DFT results

Within HSE06 hybrid DFT, interstitial H next to interstitial O in β-Si3N4 in P63/m (net spin 0 μB at charge +1 and 1 μB at charge 0) (remark: one charge is never the lowest (negative U)) is found to have a mass-weighted displacement ΔQ between the charge states (+1/0) of 2.81 amu^½ Å and a largest displacement of an atom between the charge states (+1/0) of 0.53 Å.

Within HSE06 hybrid DFT, Ru on Al's site in α-Al2O3 in R-3c (net spin 1 μB at charge 0 and 0 μB at charge -1) is found to have a mass-weighted displacement ΔQ between the charge states (0/-1) of 1.02 amu^½ Å and a largest displacement of an atom between the charge states (0/-1) of 0.07 Å.

N on O's site in monoclinic HfO2 in P21/c (on the O site with 3 Hf neighbours at a mean 2.08 Å, net spin 1 μB at charge 0 and 0 μB at charge -1, in a metastable form at charge -1) was studied in HISS (remark: one charge is never the lowest (negative U)), where its mass-weighted displacement ΔQ between the charge states (0/-1) equals 2.89 amu^½ Å and its largest displacement of an atom between the charge states (0/-1) equals 0.14 Å.

Within HISS, the rhodium interstitial in 4H-carborundum (N↑ − N↓ equivalent to 1 μB at q = 0 and 0 μB at q = -1) is found to have a mass-weighted displacement ΔQ between the charge states (0/-1) of 3.91 amu^½ Å and a largest displacement of an atom between the charge states (0/-1) of 0.37 Å.

Within DD-r2SCAN, a germanium-on-aluminum substitution in w-aluminium nitride (N↑ − N↓ equivalent to 0 μB at q = +1 and 1 μB at q = 0) (remark: one charge is never the lowest (negative U)) is found to have a mass-weighted displacement ΔQ between the charge states (+1/0) of 2.43 amu^½ Å and a largest displacement of an atom between the charge states (+1/0) of 0.21 Å.

Within HSE06 hybrid DFT, a boron-on-germanium substitution adjacent to a missing silicon atom in zinc-blende Si₀.₅Ge₀.₅ (alloy with ordered site occupancy, spin-only moment 2 μ_B at charge state -1, 1 μ_B at charge state -2) (remark: the spin is unsure; the pair isn't bound at some charges) is found to have a mass-weighted displacement ΔQ between the charge states (-1/-2) of 2.74 amu^½ Å and a largest displacement of an atom between the charge states (-1/-2) of 0.15 Å.

Within HSE06 hybrid DFT, V_O near the orthorhombic Hf₀.₅Zr₀.₅O₂(100)/amorphous SiO₂ interface (at a depth of 1.9 Å in amorphous SiO₂ from interface 1, 2-fold coordinated by Si) (remark: one site in one model; a metastable level; the defect moves or rebonds away from this site; a nearby site is lower; a lower state of another sort isn't counted; not converged with the cell's size; this method missed its lab check; includes rebonding) is found to have a mass-weighted displacement ΔQ between the charge states (+2/+1) of 24.1 amu^½ Å.

A mercury-on-silicon substitution in α-quartz silicon(IV) oxide (N↑ − N↓ equivalent to 1 μB at q = -1 and 0 μB at q = -2, higher-lying local minimum at q = -1) was studied in HSE06 hybrid DFT, where its mass-weighted displacement ΔQ between the charge states (-1/-2) equals 4.76 amu^½ Å and its largest displacement of an atom between the charge states (-1/-2) equals 0.53 Å.

Within HSE06 hybrid DFT, an O vacancy near the interface of SiO₂ on the (0001) and (000-1) faces of 4H-SiC (3.4 Å inside the amorphous SiO₂ layer from interface 1, which it forms with the Si face ((0001)) of 4H-SiC, at a site with 2 bonds to Si) (remark: one site in one model; a metastable level; this method missed its lab check; includes rebonding) is found to have a mass-weighted displacement ΔQ between the charge states (+2/+1) of 8.9 amu^½ Å.

A silicon-on-gallium substitution adjacent to a missing oxygen atom in monoclinic indium gallium zinc oxide (InGaZnO₄) in P2/m (ordered-cation cell, O site, neighbours 2 Ga + 2 Zn, d_avg = 1.99 Å, M = 1 μB (q = +2), M = 0 μB (q = +1), metastable at q = +2) was studied in r2SCAN meta-GGA (remark: one charge is never the lowest (negative U); the pair isn't bound at some charges), where its mass-weighted displacement ΔQ between the charge states (+2/+1) equals 5.04 amu^½ Å and its largest displacement of an atom between the charge states (+2/+1) equals 0.31 Å.

A missing oxygen atom in zincite (zinc monoxide) (N↑ − N↓ equivalent to 0 μB at q = +2 and 1 μB at q = +1) was studied in HISS (remark: one charge is never the lowest (negative U)), where its mass-weighted displacement ΔQ between the charge states (+2/+1) equals 5.93 amu^½ Å and its largest displacement of an atom between the charge states (+2/+1) equals 0.36 Å.

The oxygen interstitial in α-gallium mononitride (N↑ − N↓ equivalent to 1 μB at q = -1 and 0 μB at q = -2, higher-lying local minimum at q = -1) was studied in HSE06 hybrid DFT (remark: one charge is never the lowest (negative U)), where its mass-weighted displacement ΔQ between the charge states (-1/-2) equals 2.65 amu^½ Å and its largest displacement of an atom between the charge states (-1/-2) equals 0.22 Å.

A silver substitutional in diamond-cubic germanium in Fd3̄m (N↑ − N↓ equivalent to 1 μB at q = -2 and 0 μB at q = -3) was studied in HSE06 hybrid DFT, where its mass-weighted displacement ΔQ between the charge states (-2/-3) equals 2.53 amu^½ Å and its largest displacement of an atom between the charge states (-2/-3) equals 0.09 Å.

A selenium substitutional in diamond cubic elemental silicon in Fd3̄m (N↑ − N↓ equivalent to 0 μB at q = +2 and 1 μB at q = +1) was studied in HSE06 hybrid DFT, where its mass-weighted displacement ΔQ between the charge states (+2/+1) equals 0.42 amu^½ Å and its largest displacement of an atom between the charge states (+2/+1) equals 0.02 Å.

interstitial H near the interface of Si3N4 on the polar faces of GaN (5.4 Å into the GaN from interface 2, the N face, (000-1), of GaN against Si3N4, bonded to 1 Ga + 1 N at charge +1, bonded to 3 Ga at charge -1) was studied in HSE06 hybrid DFT (remark: one site in one model; this method missed its lab check; includes rebonding), where its mass-weighted displacement ΔQ between the charge states (+1/-1) equals 7.0 amu^½ Å.